Computed values

- TiMoGe2Si2 (F222, #22): vdW-DF3-opt2 volume 14.7 Å³ per atom
- LaCuOS (P4/nmm): r2SCAN frequency of the lowest Γ-point optical mode (negative values denote imaginary frequencies) 62.54 cm⁻¹, ⟨ε_∞⟩ 6.654, zero-frequency electronic refractive index (directional average) 2.579
- KYIn2I6 (R3, #146): r2SCAN-L hole conductivity effective mass (directional harmonic mean) 1.115 m_e
- alpha-lithium nitride, (0001) in-plane biaxial strain of -1%: r2SCAN+D4 ΔE vs. the undeformed cell 1.133 meV per atom, average in-plane stress (tensile positive) -1.731 GPa
- NiPtO4 (P-3m1, #164), -3% [0001] uniaxial strain: r2SCAN+rVV10 volume 10.4 Å³ per atom
- Ni5Cu (P-6m2, #187), (0001) in-plane biaxial strain of -0.75%: LDA ΔE vs. the undeformed cell 1.428 meV per atom, average in-plane stress (tensile positive) -3.652 GPa
- Ir3CuZn4 (Cmcm, #63): WC near-Fermi-level density of states (DOS, window half-width ≈ 0.4 eV) 0.444 states/eV per atom
- gamma''-NbNi3 (I4/mmm, #139), ε_biax = +1.5% in the (001) plane, all other strains zero: TM calculated band gap 0.00 eV
- TiInBr6 (R-3): HSE06 near-Fermi-level density of states (DOS, window half-width ≈ 0.2 eV) 0.235 states/eV per atom, Hill shear modulus 14.84 GPa, Young's modulus E in the Hill approximation 35.02 GPa, elastic modulus C11 32.83 GPa, elastic modulus C12 3.26 GPa, elastic modulus C13 13.33 GPa
- TiTa2NiSi4 (Pmm2, #25), P = 6 GPa: LDA calculated band gap 0.00 eV
- ZrPtS4 (P2/m, #10): rVV10 (remark: doubtful) hole conductivity effective mass (directional harmonic mean) 0.599 m_e
- W3Au (Pm-3n, #223), +0.8% [111] uniaxial strain: AM05 (remark: doubtful) near-Fermi-level density of states (DOS, window half-width ≈ 0.2 eV) 0.624 states/eV per atom
- CaTeSe2 (P4mm): PBEsol frequency of the lowest Γ-point optical mode (negative values denote imaginary frequencies) 50.96 cm⁻¹
- TiVSn2S8 (P-3m1, #164), (0001) in-plane biaxial strain of -3.6%: HLE17 net magnetization 0.08 Bohr magnetons per atom
- CdTiGa2 (P4/mmm): HSE06 heat of formation -0.24 eV atom⁻¹
- RuRh2In3 (I4/mmm, #139), I4/mmm atomic arrangement with 56% mixed pairs: PBEsol heat of formation -0.31 eV atom⁻¹
- CBrAs (R3m, #160): HSE06+D3 CBM effective mass 1.16 m_e
- Sr2Pb2Mg2P2BiSb (Cm), on the lattice of Sr2Ca2Mg2P2BiSb: BLYP hole conductivity effective mass (directional harmonic mean) 0.406 m_e
- MgGaScSe2STe (P1, #1): r2SCAN calculated smallest valence-to-conduction band gap at the same k-point 1.818 eV
- CsRbPtC2 (P3m1, #156): MS0 calculated band gap 1.20 eV
- Nb2Ta3Mo4 (P-3m1, #164): PBEsol volume 16.4 Å³ per atom
- Mg3Pt3Zn2 (Immm, #71): TASK near-Fermi-level density of states (DOS, window half-width ≈ 0.2 eV) 0.219 states/eV per atom
- In4AlP3As2 (I-4m2, #119): PBEsol elastic modulus C13 51.17 GPa, elastic modulus C33 91.54 GPa, elastic modulus C44 42.69 GPa, ν_H 0.287, empirical Vickers hardness estimate 4.878 GPa, speed of sound (longitudinal, polycrystalline) 4.768 km/s
- Na2LiCu3Ge6 (R32): r2SCAN crystallographic density D_x 4.432 g/cm3, mean nearest-neighbour distance 2.568 angstrom, length of lattice vector a 6.772 angstrom, lattice constant c 19.22 angstrom, mean first-shell distance ⟨R⟩ for the Ge site 2.469 angstrom